DFT results

Task: estimate the r2SCAN+rVV10 result for SiH2I2 adsorbed on a full inhibitor layer of (dimethylamino)trimethylsilane (bound by SiMe3(NMe2) + H* → SiC3H9* + C2H7N; 0.7 per nm²) on amorphous SiO₂ with a methylated surface, used as a model of SiOCH, having 2.8 Si-CH₃ and 1.4 OH per square nanometer (cell footprint 1.45 nm²) (remark: one patch of a glass that a learned potential made; the slab may have a lower form).
Answer: shortest distance from the molecule's I to the surface's H 2.97 Å, height of the precursor's Si above the undisturbed layer's top heavy atom -2.7 Å and net Bader charge of the adsorbed molecule 0.06 e